r2SCAN+rVV10 predicts that the band of the C-H stretch of CH3 bonded to N (the highest in wavenumber of 4 such; one mode per cell) at the reacting site after the step N-H* + Hf(NEtMe)4 → N-Hf(NEtMe)3* + HNEtMe on (0001) face of beta-Si3N4 carrying 6.0 NH2 sites and 6.0 NH sites per nm² (cell area 1.5 nm²) (remark: not checked against measurements; the product may have lower forms) has an IR intensity per cell with the field normal to the surface of 2.8 km/mol.
transition-state theory on ωB97M-V//r2SCAN+rVV10 predicts that the reaction SnH3* → SnH* + H2(g) (elimination from an adsorbed fragment; the group's H leaves with one of its own H atoms) at the two atoms of one dimer (Si-SnH3 and Si-H) on otherwise H-saturated Si(001)(2×1) (2.36 nm² surface cell) (remark: not checked against measurements; a higher saddle may lie on the way; a lower path may exist; the surface rearranged as it relaxed) has a log10 k (k in s⁻¹) at 400 °C of 1.5, a log10 k (k in s⁻¹) at 600 °C of 4.1, a log10 k (k in s⁻¹) at 800 °C of 5.8 and a log10 k (k in s⁻¹) at 1000 °C of 6.9.
optB88-vdW//rev-vdW-DF2 predicts that the MoO(OH)Br2 + H → MoOBr2 + H2O reaction with all species adsorbed on Mo(111) (remark: this method puts whole depositions too far uphill) has a ΔrE for separately adsorbed species of 0.78 eV.
optB88-vdW//r2SCAN+rVV10 gives the reaction [C5H7O2]* + HfCp2Me2 → Me* + [C5H7O2]Hf(C5H5)2Me* (HfCp2Me2 = bis(cyclopentadienyl)dimethylhafnium) at a full inhibitor layer of acetylacetone (enol) (bound by Hacac + OH* → C5H7O2* + H2O; 3.3 per nm²) on amorphous HfO2 with 6.7 OH per nm² (1.19 nm² cell) (remark: not checked against measurements; a higher saddle may lie on the way; an unconfirmed saddle; one patch of a glass that a learned potential made) an ETS relative to the separated reactants of 0.91 eV and a ΔE‡ (from the adsorbed state) of 1.75 eV.
optB88-vdW//r2SCAN+rVV10 gives the reaction HfCl4 → HfCl3* + Cl* on bare Ru(10-10) (0.92 nm² cell) (remark: not checked against measurements; its electronic state is in doubt; r2SCAN+rVV10's magnetism here may be an artefact) a ΔEr for forming the adsorbed products from the non-interacting reactants of -3.69 eV.
HSE06 ΔSCF on r2SCAN geometries predicts that an O atom (neighbours Ga at 1.88 Å (which has 4 O), In at 2.12 Å (5 O), In at 2.20 Å (6 O); 3.09 Å from the defect) at an O vacancy holding one H (charge -1; as H on metal; the missing O was bonded to 1 In and 2 Ga; nearest metals Ga at 1.6 Å, In at 2.3 Å, Ga at 2.6 Å, Zn at 3.5 Å and Ga at 3.5 Å) in amorphous InGaZnO4 of low density (5.53 g/cm³) (remark: not checked against measurements; a learned potential made the glass; metals trap two of the electrons, and in HSE06 such forms are almost never as stable as charge +1; includes a lasting rearrangement of the glass; without the cell's charged background, about 0.2 eV higher per unit of positive charge) has an EB(O 1s) − ⟨EB(O 1s, defect-free film)⟩ of -0.09 eV.
r2SCAN-D4//ωB97X-D3(BJ) gives the gas-phase dissociative electron attachment e⁻ + Zn(OH)(hfac) → Zn(OH)⁻ + hfac (hfac: hexafluoroacetylacetonato) (remark: not checked against measurements) a thermodynamic threshold (T = 0 K) of 2.73 eV.
HSE06 predicts that a vacancy of Si in α-quartz SiO2 (P3221) (net spin 0 μB at charge -2 and 1 μB at charge -3) (remark: a lower electronic state was found; an unsure charge correction; one vibration describes it poorly; from an extrapolated curve; such values missed their lab check) has a HR factor, q = -3, starting at the q = -2 geometry of 220.